DFT results

Within r2SCAN ΔSCF on r2SCAN+rVV10 geometries, an In atom (bonded to 2 O of the surface) of intact adsorbed InCp on non-crystalline InGaZnO$_{4}$ carrying 6.9 OH per nm² of surface (coverage = 0.86/nm2) (remark: not checked against measurements; one small patch, and a learned potential made the glass; the surface is metastable, as it has a lower form; partly dissociated, with a bond stretched by over 18%) is found to have a core-level In 3d5/2 binding-energy shift (relative to In bonded to 5 C in gaseous InCp) of -1.11 eV, an initial-state part of the In 3d5/2 shift (relative to In bonded to 5 C in gaseous InCp) of -0.04 eV and a final-state (screening) part of the In 3d5/2 shift (relative to In bonded to 5 C in gaseous InCp) of -1.07 eV.

Within r2SCAN ΔSCF on r2SCAN+rVV10 geometries, an In atom (in C2H6InO3; bonded to 2 O and C, and to 2 O of the surface) of the adsorbed product of the step O-InMe2* + O3 → O-InMe(OOOMe)* (earlier: InMe3 binds at O-H and loses Me as CH4) on α-cristobalite SiO2(101) with 4.9 single silanols per nm² (coverage 0.61 per nm²) (remark: not checked against measurements; the product may have lower forms) is found to have an In 3d5/2 binding energy shift relative to In bonded to 3 C in gas-phase trimethylindium of 0.50 eV, an initial-state part of the In 3d5/2 shift (relative to In bonded to 3 C in gaseous InMe3) of 1.03 eV and a final-state (screening) part of the In 3d5/2 shift (relative to In bonded to 3 C in gaseous InMe3) of -0.53 eV.